At the DFT-r2SCAN level, YbAgGa2 in Pnma shows an Yb 5d partial density of states at the Fermi level per eV per Yb atom of 0.40, an Yb 4f partial density of states at the Fermi level per eV per Yb atom of 1.39, an Ag 4d partial density of states at the Fermi level per eV per Ag atom of 0.053, a Ga 4s partial density of states at the Fermi level per eV per Ga atom of 0.023 and a Ga 4p partial density of states at the Fermi level per eV per Ga atom of 0.30.

According to DFT-r2SCAN, Au6Al2Ge in C2/m has an Au 5d partial density of states at the Fermi level per eV per Au atom of 0.079, an Al 3p partial density of states at the Fermi level per eV per Al atom of 0.36, a Ge 4s partial density of states at the Fermi level per eV per Ge atom of 0.053 and a Ge 4p partial density of states at the Fermi level per eV per Ge atom of 0.40.

At the DFT-r2SCAN level, Zr6NiBi2 in P-62m shows a Zr 4d partial density of states at the Fermi level per eV per Zr atom of 0.90, a Ni 3d partial density of states at the Fermi level per eV per Ni atom of 0.47, a Bi 6s partial density of states at the Fermi level per eV per Bi atom of 0.006 and a Bi 6p partial density of states at the Fermi level per eV per Bi atom of 0.064.

At the DFT-r2SCAN level, ZrRh5P in P4/mmm shows a Zr 4d partial density of states at the Fermi level per eV per Zr atom of 0.19, a Rh 4d partial density of states at the Fermi level per eV per Rh atom of 0.60 and a P 3p partial density of states at the Fermi level per eV per P atom of 0.10.

At the DFT-r2SCAN level, Sr2NiCuN in P4/mmm shows a Sr 4d partial density of states at the Fermi level per eV per Sr atom of 0.43, a Ni 3d partial density of states at the Fermi level per eV per Ni atom of 0.64, a Cu 3d partial density of states at the Fermi level per eV per Cu atom of 0.031 and a N 2p partial density of states at the Fermi level per eV per N atom of 0.37.

At the DFT-r2SCAN level, Ca2Rh4AuSb3 in P-4m2 shows a Ca 3d partial density of states at the Fermi level per eV per Ca atom of 0.34, a Rh 4d partial density of states at the Fermi level per eV per Rh atom of 0.63, an Au 5d partial density of states at the Fermi level per eV per Au atom of 0.19, a Sb 5s partial density of states at the Fermi level per eV per Sb atom of 0.043 and a Sb 5p partial density of states at the Fermi level per eV per Sb atom of 0.53.

At the DFT-r2SCAN level, Y6P5Se in C2/m shows an Y 4d partial density of states at the Fermi level per eV per Y atom of 0.26, a P 3p partial density of states at the Fermi level per eV per P atom of 0.052 and a Se 4p partial density of states at the Fermi level per eV per Se atom of 0.040.

According to DFT-r2SCAN, Ni6Ir2Si in C2/m has a Ni 3d partial density of states at the Fermi level per eV per Ni atom of 0.91, an Ir 5d partial density of states at the Fermi level per eV per Ir atom of 0.81 and a Si 3p partial density of states at the Fermi level per eV per Si atom of 0.13.

According to DFT-r2SCAN, Rh3Zn5 in I4/mmm has a Rh 4d partial density of states at the Fermi level per eV per Rh atom of 0.31 and a Zn 3d partial density of states at the Fermi level per eV per Zn atom of 0.010.

According to DFT-r2SCAN, Ba2Au7Bi in P-4m2 has a Ba 5d partial density of states at the Fermi level per eV per Ba atom of 0.28, an Au 5d partial density of states at the Fermi level per eV per Au atom of 0.063, a Bi 6s partial density of states at the Fermi level per eV per Bi atom of 0.025 and a Bi 6p partial density of states at the Fermi level per eV per Bi atom of 0.59.

According to DFT-r2SCAN, TiVB3 in Cmcm has a Ti 3d partial density of states at the Fermi level per eV per Ti atom of 0.22, a V 3d partial density of states at the Fermi level per eV per V atom of 0.43 and a B 2p partial density of states at the Fermi level per eV per B atom of 0.031.

According to DFT-r2SCAN, Hf2BiAs in P63/mmc has a Hf 5d partial density of states at the Fermi level per eV per Hf atom of 0.43, a Bi 6s partial density of states at the Fermi level per eV per Bi atom of 0.006, a Bi 6p partial density of states at the Fermi level per eV per Bi atom of 0.034, an As 4s partial density of states at the Fermi level per eV per As atom of 0.001 and an As 4p partial density of states at the Fermi level per eV per As atom of 0.019.

According to DFT-r2SCAN, LaPdAl6 in P4/mmm has a La 5d partial density of states at the Fermi level per eV per La atom of 0.30, a La 4f partial density of states at the Fermi level per eV per La atom of 0.13, a Pd 4d partial density of states at the Fermi level per eV per Pd atom of 0.050 and an Al 3p partial density of states at the Fermi level per eV per Al atom of 0.18.

According to DFT-r2SCAN, V5MoRu2 in I4/mmm has a V 3d partial density of states at the Fermi level per eV per V atom of 0.67, a Mo 4d partial density of states at the Fermi level per eV per Mo atom of 0.56 and a Ru 4d partial density of states at the Fermi level per eV per Ru atom of 0.40.

According to DFT-r2SCAN, Mg2Cu2In in P4/mbm has a Cu 3d partial density of states at the Fermi level per eV per Cu atom of 0.049, an In 5s partial density of states at the Fermi level per eV per In atom of 0.069 and an In 5p partial density of states at the Fermi level per eV per In atom of 0.44.

According to DFT-r2SCAN, Sc5Mg2NiPd2 in P4/mbm has a Sc 3d partial density of states at the Fermi level per eV per Sc atom of 0.93, a Ni 3d partial density of states at the Fermi level per eV per Ni atom of 0.37 and a Pd 4d partial density of states at the Fermi level per eV per Pd atom of 0.087.

According to DFT-r2SCAN, MnRuRhSb in F-43m has a Mn 3d partial density of states at the Fermi level per eV per Mn atom of 0.095, a Ru 4d partial density of states at the Fermi level per eV per Ru atom of 0.62, a Rh 4d partial density of states at the Fermi level per eV per Rh atom of 0.31, a Sb 5s partial density of states at the Fermi level per eV per Sb atom of 0.022 and a Sb 5p partial density of states at the Fermi level per eV per Sb atom of 0.23.

According to r2SCAN+U, MgCr4O8 in R-3m has a Cr 3d partial density of states at the Fermi level per eV per Cr atom of 0.26 and an O 2p partial density of states at the Fermi level per eV per O atom of 0.088.

According to DFT-r2SCAN, AlTi4N2S in P-6m2 has an Al 3p partial density of states at the Fermi level per eV per Al atom of 0.17, a Ti 3d partial density of states at the Fermi level per eV per Ti atom of 0.94, a N 2p partial density of states at the Fermi level per eV per N atom of 0.065 and a S 3p partial density of states at the Fermi level per eV per S atom of 0.048.

At the DFT-r2SCAN level, 3R-lithium titanium disulfide shows a Ti 3d partial density of states at the Fermi level per eV per Ti atom of 0.78 and a S 3p partial density of states at the Fermi level per eV per S atom of 0.078.

At the r2SCAN+U level, La4Mn6O19 in I23 shows a La 5d partial density of states at the Fermi level per eV per La atom of 0.044, a La 4f partial density of states at the Fermi level per eV per La atom of 0.028, a Mn 3d partial density of states at the Fermi level per eV per Mn atom of 0.31 and an O 2p partial density of states at the Fermi level per eV per O atom of 0.69.

According to DFT-r2SCAN, Sc4FeRh in C2/c has a Sc 3d partial density of states at the Fermi level per eV per Sc atom of 0.73, a Fe 3d partial density of states at the Fermi level per eV per Fe atom of 0.75 and a Rh 4d partial density of states at the Fermi level per eV per Rh atom of 0.26.

At the DFT-r2SCAN level, Ca3Rh4Ge4 in I-43m shows a Ca 3d partial density of states at the Fermi level per eV per Ca atom of 0.27, a Rh 4d partial density of states at the Fermi level per eV per Rh atom of 0.37, a Ge 4s partial density of states at the Fermi level per eV per Ge atom of 0.040 and a Ge 4p partial density of states at the Fermi level per eV per Ge atom of 0.33.

According to DFT-r2SCAN, Ba3Ag2Ge3 in Cmcm has a Ba 5d partial density of states at the Fermi level per eV per Ba atom of 0.49, an Ag 4d partial density of states at the Fermi level per eV per Ag atom of 0.078, a Ge 4s partial density of states at the Fermi level per eV per Ge atom of 0.013 and a Ge 4p partial density of states at the Fermi level per eV per Ge atom of 0.86.